Within PBEsol, Li₂CaAg₂As₂ [R3̄m] (+1.5% uniaxial strain along [0001]) is found to have a density of states within about 0.2 eV of the Fermi level of 0.139 states/eV per atom, an energy relative to the unstrained cell of 0.917 meV/atom and a uniaxial stress, positive in tension of 1.189 GPa. Within optB88-vdW, Hf₃IrPdIn₃ [P6̄] (+2% biaxial strain in the (11-20) plane) is found to have a density of states within about 0.2 eV of the Fermi level of 0.403 states/eV per atom. VNb7 [P4/mmm] was studied in vdW-DF-cx, where its density of states within about 0.2 eV of the Fermi level equals 1.620 states/eV per atom. MgYAu₂ [Amm2] was studied in r2SCAN, where its density of states within about 0.2 eV of the Fermi level equals 0.496 states/eV per atom, its mean Fermi velocity equals 5.102 10⁵ m/s, its shear modulus (Hill average) equals 24.00 GPa, its Young's modulus (Hill average) equals 65.57 GPa, its energy relative to the P63/mmc structure equals 88.46 meV/atom and its Poisson's ratio (Hill average) equals 0.366. V₃Te₄ [C2/m] (+1.5% shear strain between [100] and [010]) was studied in r2SCAN, where its density of states within about 0.2 eV of the Fermi level equals 0.545 states/eV per atom, its spin polarisation near the Fermi level equals 16.96 % and its largest spin moment on one atom equals 2.229 μB. Within WC, MoCo₄Ga₃ [P4/mmm] is found to have a density of states within about 0.2 eV of the Fermi level of 0.642 states/eV per atom. BaLa₂Co [R3̄m] was studied in TM, where its density of states within about 0.2 eV of the Fermi level equals 0.955 states/eV per atom and its mean Fermi velocity equals 3.003 10⁵ m/s. Within LDA, Cd₃HgS₃Se [P4/mmm] is found to have a density of states within about 0.2 eV of the Fermi level of 0.187 states/eV per atom. Ga₂B₂NAs₃ [Amm2] was studied in r2SCAN, where its density of states within about 0.2 eV of the Fermi level equals 0.097 states/eV per atom. antiperovskite Sc₃InN was studied in LDA+SOC, where its density of states within about 0.2 eV of the Fermi level equals 0.477 states/eV per atom. Ti₃NbCo₂ [P4/mmm] was studied in PBEsol, where its density of states within about 0.2 eV of the Fermi level equals 0.970 states/eV per atom, its shear modulus (Hill average) equals 51.51 GPa, its Young's modulus (Hill average) equals 140.8 GPa, its elastic constant C11 equals 250.8 GPa, its elastic constant C12 equals 154.4 GPa and its elastic constant C13 equals 143.5 GPa. Within r2SCAN, RuCoNi₂Al₆ [P3m1] is found to have a density of states within about 0.2 eV of the Fermi level of 0.564 states/eV per atom, a shear modulus (Hill average) of 77.78 GPa, a Young's modulus (Hill average) of 198.6 GPa, an elastic constant C11 of 241.0 GPa, an elastic constant C12 of 100.5 GPa and an elastic constant C13 of 88.97 GPa. Within MS2, Zr₄P [Pm3̄m] is found to have a density of states within about 0.2 eV of the Fermi level of 1.142 states/eV per atom. Within PBEsol, Rh₄Ni [R3̄m] is found to have a density of states within about 0.2 eV of the Fermi level of 1.440 states/eV per atom, a spin polarisation near the Fermi level of -12.99 %, a shear modulus (Hill average) of 155.8 GPa, a Young's modulus (Hill average) of 394.0 GPa, an elastic constant C11 of 518.0 GPa and an elastic constant C12 of 178.8 GPa. Within AM05, Hf₂GaC [R3m] (at 6 GPa) (remark: doubtful: the average over energy may be far from the value at the Fermi level itself, and can even change the other way) is found to have a density of states within about 0.2 eV of the Fermi level of 0.280 states/eV per atom. Sc₃NiZn₂ [P4/mmm] was studied in PBEsol, where its density of states within about 0.2 eV of the Fermi level equals 0.751 states/eV per atom. MoPd₄ [I4/mmm] was studied in PBEsol+D3(BJ)-ATM, where its density of states within about 0.2 eV of the Fermi level equals 1.021 states/eV per atom. Nb₆MoRh [Pmmm] was studied in LDA (remark: doubtful: the k-mesh, or the interpolation on it, may be too coarse), where its density of states within about 0.2 eV of the Fermi level equals 0.641 states/eV per atom. Within revTPSS, Ge2Si [P63/mmc] is found to have a density of states within about 0.2 eV of the Fermi level of 0.430 states/eV per atom. Within mBEEF, Ba₂Au₆SiGe [P4mm] (at 8 GPa) (remark: doubtful: the k-mesh, or the interpolation on it, may be too coarse) is found to have a density of states within about 0.2 eV of the Fermi level of 0.399 states/eV per atom. Within r2SCAN+rVV10, V₂MoZrN₄ [P6̄m2] is found to have a density of states within about 0.2 eV of the Fermi level of 0.590 states/eV per atom. LaPt₄NiGa₂ [R3̄m] was studied in PBEsol, where its density of states within about 0.2 eV of the Fermi level equals 0.675 states/eV per atom. TiIr₂Ga [I4/mmm] was studied in HSE12s, where its density of states within about 0.2 eV of the Fermi level equals 0.193 states/eV per atom and its mean Fermi velocity equals 9.140 10⁵ m/s. Within LDA, InGe2Te3 [Immm] is found to have a density of states within about 0.2 eV of the Fermi level of 0.344 states/eV per atom. Within TM, NbSn2Se2S4 [C2/m] (+1.5% biaxial strain in the (001) plane) is found to have a density of states within about 0.2 eV of the Fermi level of 0.274 states/eV per atom. Within r2SCAN, TaNbSi₃C₅ [P3m1] is found to have a density of states within about 0.2 eV of the Fermi level of 0.309 states/eV per atom. Within LDA, Nb₅MnAu₄ [P4/mmm] is found to have a density of states within about 0.2 eV of the Fermi level of 0.953 states/eV per atom. AuAlSe₂ [R3m] was studied in PBEsol+D3(BJ), where its density of states within about 0.2 eV of the Fermi level equals 0.177 states/eV per atom and its mean Fermi velocity equals 3.598 10⁵ m/s. trigonal BaSi₂ [P3̄m1] (+1.6% uniaxial strain along [11-20], other dimensions held) was studied in r2SCAN, where its density of states within about 0.2 eV of the Fermi level equals 0.285 states/eV per atom, its mean Fermi velocity equals 5.681 10⁵ m/s, its energy relative to the unstrained cell equals 2.126 meV/atom and its uniaxial stress, positive in tension equals 1.797 GPa. Rh₂Al₃ [P3̄m1] was studied in HSE12s, where its density of states within about 0.2 eV of the Fermi level equals 0.471 states/eV per atom. Sr₂ScPt₄Ga₃ [P4̄m2] was studied in r2SCAN, where its density of states within about 0.2 eV of the Fermi level equals 0.491 states/eV per atom. Cu6GaSb [Pmm2] (+2.25% shear strain between [001] and [100]) was studied in r2SCAN+rVV10, where its density of states within about 0.2 eV of the Fermi level equals 0.259 states/eV per atom.